r2SCAN+D3(BJ) run on Ag2GeS2Te (Imm2), (010) surface, 5.9 Å film finished: calculated minimum vertical band gap = 0.712 eV
PBEsol+DMFT run on Sr2FeRuO6 (Fm-3m) finished: maximum PM-phase persistent d-shell moment = 4.568 Bohr magnetons, maximum short-time (τ = 0) d-shell moment = 4.611 Bohr magnetons
DFT-HSE06 run on TaAu2Cu (P4/mmm), (110) surface, 8.2 Å film finished: density of electronic states g(E) within roughly 0.2 eV on either side of the Fermi level = 0.514 states/eV per atom
HSEsol run on rhombohedral Zn2CdMgO4 (R3m) finished: calculated max. energy gap near EF = 1.863 eV, calculated highest occupied to lowest unoccupied eigenvalue gap = 1.863 eV
HSEsol run on Ti2Nb2CN3 (C2/m), (010) surface, 7.6 Å film finished: calculated E_gap = 0.00 eV
SG4 run on orthorhombic Rh2Si (Pnma), point defect Ga_Si, substitution level 1/8 (remark: doubtful: it includes the strain energy of another functional's geometry) finished: energy of substitution = 1.02 eV
DFT-PBEsol run on monoclinic Cd2SrBaSb2Br2 (P2/m) finished: ρ_calc = 5.435 g cm⁻³, mean distance to the closest neighbouring atom = 2.970 angstrom, cell parameter a = 8.265 angstrom, unit cell dimension b = 4.775 angstrom, unit-cell edge length c = 13.49 angstrom, conventional unit cell angle β = 101.6 °
DFT-r2SCAN run on Hf2TiN3 (P21/m), (100) surface, 16.2 Å film finished: work function Φ = 3.94 eV
DFT-r2SCAN run on cubic Co5Se8 (001) (F-43m), 4.8 Å thick film finished: surface energy γ = 0.40 J/m^2
DFT-HSE06 run on monoclinic NiCo2TiSi2 (010) (P21/m), 7.3 Å thick film (remark: doubtful: it includes the strain energy of another functional's geometry) finished: surface energy γ = 2.56 J/m^2
DFT-r2SCAN run on K5AuO2Te (#123), neutral Te-on-Au antisite defect, periodic cell with 36 atoms finished: average nearest-neighbor outward relaxation at the defect site = 0.110 angstrom, maximum atomic displacement in the host lattice = 0.110 angstrom
DFT-HSE06 run on orthorhombic AgCa2 (110) (Pnma), 3.5 Å thick film (remark: doubtful: it includes the strain energy of another functional's geometry) finished: surface energy γ = 0.54 J/m^2